{"compound": "Ba2UMnS2O4", "space_group": "I4/mmm", "method": "SOGGA", "remark": "doubtful: the cell and its end members may not have kept one structure", "ΔH_mix relative to Ba2UMnO6 (Fm-3m) and Ba2UMnS6 (Fm-3m) [meV per atom]": 59.55}